Calculated properties

* Sr2Pt3InGe4 in P-4m2, tetragonal: r²SCAN spectral reflectance R(λ) at 450 nm 47 %, spectral reflectance R(λ) at 550 nm 49 %, spectral reflectance R(λ) at 633 nm 48 %, spectral reflectance R(λ) at 650 nm 50 %
* Y4IrSe3 in Cmmm, orthorhombic: HSE theoretical bandgap 0.00 eV